Q: What does SevenNet-l3i5 (machine-learned potential) give for Ti5MoC4Si2 (#156)?
A: The wavenumber of the lowest-lying optical phonon at the Brillouin zone centre (negative if imaginary) is 68.08 1/cm.